Simulation summary

crystal; case; functional; remark; isotropic ²⁷Al HFCC [MHz]; ²⁷Al dipolar hyperfine coupling b (A∥ = a_iso + 2b) [MHz]
wurtzite aluminum nitride; Mn substitutional on Al (Mn(Al)), charge 0, spin 2, about C3v symmetry, nucleus: Al with 4 N at 1.88 to 1.91 Å, 3.09 Å from the atom with the most spin, mean of 3 alike; hybrid DFT (HSE06); the isotropic part lacks core polarization; 5.40; 0.78
theta-alumina; Hf-Hf pair (Hf(Al)–Hf(Al)), charge +1, spin 1/2, on the Al site with 6 O at a mean 1.93 Å and the Al site with 6 O at a mean 1.93 Å, about Cs symmetry, nucleus: Al with 4 O at 1.74 to 1.75 Å, 3.31 Å from the atom with the most spin; PBEsol on HSE06 geometries; the isotropic part lacks core polarization; 13.1; 0.95